We ran RPBE on rescaled rev-vdW-DF2 geometries on O diffusion into the Ir(111) surface (the most weakly bound atom of an adsorbed layer of 10.3 O atoms/nm² (6 per cell), with the others left on the surface, from its most stable site on the surface to that up to 2.15 Å deep) (remark: not checked against measurements; the saddle leads to a state with a displaced host atom) and found that its overall classical barrier height (ZPE excluded) is 2.22 eV.

We ran RPBE on rescaled rev-vdW-DF2 geometries on inward diffusion of H at the Pd(100) surface (1.6 H atoms/nm², from its most stable site on the surface to that up to 2.15 Å deep) and found that its overall classical barrier height (ZPE excluded) is 0.31 eV.

We ran RPBE//r2SCAN+rVV10 on the etch step (*O)2(*S)SiF + HF(g) + H2O(g) → (*O)(*S)SiF2 + *OH + H2O(g) (HF breaking the Si-O back bond, with H2O as the proton's relay; S in place of one of the site's O neighbours) on hydroxylated α-cristobalite SiO₂(101) with 4.9 single silanols per nm² (1.63 nm² cell) (remark: r2SCAN+rVV10 missed its lab check on barriers; a better way to the gas may need less) and found that its highest overall barrier between any state and a later state, with the desorption step counted is 1.51 eV.

We ran RPBE//r2SCAN+rVV10 on the ligand transfer F* + TiCl4 → Cl* + TiFCl3, which hands Cl to a top Zn atom (originally bonded to 4 F and 1 O; already with 1 Cl in place of as many F) on fluorinated wurtzite ZnO(10-10), with 11.9 F per nm² (1.34 nm² cell) (remark: r2SCAN+rVV10 missed its lab check on barriers; no saddle was found; the barrier from the intact adsorbed state is unknown; the surface is metastable, as it has a lower form) and found that its highest overall barrier between any state and a later state, with the desorption step counted is 0.00 eV.

When the etch step *RuOCl + *Cl → RuOCl2(g) (the Ru is an adatom, and takes Cl from the terrace) on Ru(0001) with 6.0 Cl/nm² on the terrace (1.01 nm² cell) is calculated with r2SCAN+rVV10 (remark: not checked against measurements; a higher saddle may lie on the way; the open-shell product is less sure; the saddle may be that of another motion), the highest overall barrier between any state and a later state, with the desorption step counted is 4.29 eV.

When the reaction H(g) + H* → H2(g) (abstraction by a radical) at a surface Si atom on H-terminated Si(001)-(2×1) with one subsurface P atom directly below the reaction site (2.36 nm² cell) is calculated with RPBE//r2SCAN+rVV10 (remark: r2SCAN+rVV10 missed its lab check on barriers; no saddle was found), the energetic span δE, max(E_j − E_i) with state j after state i, desorption included is 0.01 eV.

When the reaction O-H* + Hf(NEtMe)4 → O-Hf(NEtMe)3* + HNEtMe (first ligand exchange) on hydroxylated m-HfO₂(1̄11) with 2.3 terminal and 2.3 bridging OH groups per nm² (1.31 nm² cell) is calculated with HSE06-D3(BJ)//r2SCAN+rVV10 (remark: r2SCAN+rVV10 missed its lab check on barriers; a lower path may exist; includes a rearrangement after desorption), the energetic span δE, max(E_j − E_i) with state j after state i, desorption included is 0.19 eV.

When S migration toward the interior of θ-CuAl₂ at its Al-terminated (001) surface (1.4 S atoms/nm², from its most stable site on the surface to that 2.15 to 5 Å deep) is calculated with r2SCAN+rVV10 on rescaled rev-vdW-DF2 geometries (remark: not checked against measurements), the overall classical barrier height (ZPE excluded) is 4.16 eV.

We ran ωB97M-V//r2SCAN+rVV10 on the reaction O-H* + Ir(acac)3 → O-Ir(acac)2* + Hacac (first ligand exchange) on hydroxylated α-Al₂O₃(0001) surface (15.3 bridging OH nm⁻²) (1.37 nm² cell) (remark: r2SCAN+rVV10 missed its lab check on barriers; a higher saddle may lie on the way) and found that its energetic span δE, max(E_j − E_i) with state j after state i, desorption included is 3.06 eV.

When migration of the N atom from a deeper site toward the Si-terminated (111) surface of NiSi₂ (2.0 N atoms/nm², from its most stable site 2.58 to 5.16 Å deep to that up to 2.58 Å deep) is calculated with rev-vdW-DF2 (remark: not checked against measurements; a whole plane shifted sideways, so it may depend on the slab's size; a lower minimum on the inner side makes the barrier from there higher), the overall classical barrier height (ZPE excluded) is 0.45 eV, the barrier zero-point correction ΔZPE is -0.03 eV and the rate prefactor ν at 300 °C is 4.6e+12 s⁻¹.

We ran rev-vdW-DF2//r2SCAN+rVV10 on the etch step *PtF4 + *F → PtF5(g) (the Pt is an adatom, and takes F from the terrace) on Pt(111) with 0.9 F per nm² on its terrace (1.07 nm² cell) (remark: not checked against measurements; its electronic state is in doubt; the open-shell product is less sure) and found that its highest overall barrier between any state and a later state, with the desorption step counted is 3.79 eV.

We ran RPBE//r2SCAN+rVV10 on the reaction N-AlMe(OiPr)* + H → N-AlMe(OCMe2)* + H2 (hydrogen abstraction by a radical; following N-H* + AlMe2(OiPr) → N-AlMe(OiPr)* + CH4; the grafted Al is bonded to one N and one NH2 of the surface) on AlN(10-10), with one NH2 on each top Al and one H on each top N (0.93 nm² cell) (remark: not checked against measurements; no saddle was found) and found that its energetic span δE, max(E_j − E_i) with state j after state i, desorption included is 0.00 eV.